Computed values

compound & space group & method & remark & result \\
\hline
trigonal SrGe₂S₃ & P3̄m1 & DFT (LDA) & - & hole effective mass (harmonic mean over directions) 0.231 m0; VRH shear modulus G 43.52 GPa; polycrystalline Young's modulus (Hill) 108.1 GPa; elastic stiffness c11 120.9 GPa; elastic stiffness c12 31.80 GPa \\
monoclinic Cs₂KIn₂I₅ & C2/m & DFT-r2SCAN & - & hole effective mass (harmonic mean over directions) 2.041 m0; VRH shear modulus G 4.64 GPa; polycrystalline Young's modulus (Hill) 12.18 GPa; highest zone-center phonon frequency of the computed cell 106.0 1/cm; Cs₃In₂I₅–K₃In₂I₅ mixing energy (C2/m endmembers as reference) 1.508 meV/atom; ν (Hill average) 0.314 \\
orthorhombic InAlS₃ & Cmc2₁ & r²SCAN+D3(BJ) & doubtful & hole effective mass (harmonic mean over directions) 0.914 m0 \\
orthorhombic ordered AlAs₀.₅Sb₀.₅ & Pmm2 & DFT-PBEsol & - & hole effective mass (harmonic mean over directions) 0.289 m0; VRH shear modulus G 33.51 GPa; polycrystalline Young's modulus (Hill) 85.05 GPa; ν (Hill average) 0.269; calculated Vickers hardness (empirical relation) 5.060 GPa \\
monoclinic Zr₄Pt₄PbGeSn₂ & Cm & MGGAC & - & hole effective mass (harmonic mean over directions) 0.432 m0 \\
In2Ga2AlAs5 & I-4m2 & DFT-r2SCAN & - & hole effective mass (harmonic mean over directions) 0.119 m0 \\
monoclinic Cu₂InGaO₄ & C2/m & LDA+U & doubtful & hole effective mass (harmonic mean over directions) 2.362 m0 \\
MgZn2SeTeS & Cm & DFT-PBEsol & doubtful & hole effective mass (harmonic mean over directions) 0.336 m0 \\
tetragonal HfThF₈ & I4̄m2 & DFT-r2SCAN & - & hole effective mass (harmonic mean over directions) 2.865 m0 \\
tetragonal Ag₂RaSiS₄ & I4̄2m & OFR2 & - & hole effective mass (harmonic mean over directions) 0.560 m0 \\
rhombohedral Cs₂RbNa₃As₂ & R3̄m & N12-SX & doubtful & hole effective mass (harmonic mean over directions) 1.851 m0 \\
monoclinic MgAg₂SnSSe₃ & Cm & DFT-r2SCAN & - & hole effective mass (harmonic mean over directions) 0.302 m0 \\
CsKAuAs & Ama2 & SCAN+rVV10 & - & hole effective mass (harmonic mean over directions) 2.835 m0 \\
rhombohedral Pb₄S₂SeTe & R3m & DFT-HSE06 & doubtful & hole effective mass (harmonic mean over directions) 0.125 m0 \\
tetragonal Na₂TlPO₄ & I4̄2m & DFT-r2SCAN & doubtful & hole effective mass (harmonic mean over directions) 0.883 m0 \\
rhombohedral BaB₂HfO₆ & R3̄c & AM05 & - & hole effective mass (harmonic mean over directions) 4.133 m0 \\